First-principles data

initially bare Ru(0001), then modified (added Cl: 15.9 per nm²), recoil ejection of Cl from the surface, kick along the outward normal to the Cl atom, which has 1 Cl-Ru bond to the surface and is outermost, 0.76 nm² cell at 0 K, one trajectory after a recoil of 3.496 eV; r2SCAN molecular dynamics; magnetic moment within the Cl's atomic spheres (at 174.78 fs) 0.61 μB
o-HfO2 (Pca21) with 6.25 cation % Y filled layer by layer into adjacent cation planes stacked along [001] and compensating vacancies at 1.56% of the O positions, homogeneous switching via polar/spacer layer exchange, stress-free Hf30Y2O63 cell; HSE06 on r2SCAN+rVV10 geometries (remark: not checked against measurements; may be too low, as this method's own top may lie elsewhere; another path to the same state is lower); switching barrier 51.3 meV per formula unit